Q: What does r2SCAN+SOC give for holes in the valence band of hafnium tin sulfide HfSnS3 (Pnma) (remark: The undoped crystal's own electrons and holes change the coefficient by 10 μV/K or more up to 10¹⁸ per cm³ at 900 K, and the second set's often at heavier doping and lower temperature too. Those values hang on the gap, and on giving electrons and holes the same relaxation time. r2SCAN usually makes a gap too narrow. HSE06 gives these bands a gap of 1.67 eV)?
A: The S (300 K, doping 1e+18 cm⁻³) is 501 μV K⁻¹, the S (300 K, doping 1e+19 cm⁻³) is 305 μV K⁻¹, the S (300 K, doping 1e+20 cm⁻³) is 128 μV K⁻¹ and the S (300 K, doping 1e+21 cm⁻³) is 30 μV K⁻¹.

Task: estimate the r2SCAN+SOC result for electrons in PdSiSe3 (C2/m) (remark: The undoped crystal's own electrons and holes change the coefficient by 10 μV/K or more up to 10¹⁸ per cm³ at 900 K, and the second set's often at heavier doping and lower temperature too. Those values hang on the gap, and on giving electrons and holes the same relaxation time. r2SCAN usually makes a gap too narrow. HSE06 gives these bands a gap of 1.82 eV).
Answer: maximum PF/τ at 300 K 7.1 ×10¹⁰ W/(m K² s), maximum PF/τ at 600 K 22 ×10¹⁰ W/(m K² s) and maximum PF/τ at 900 K 38 ×10¹⁰ W/(m K² s)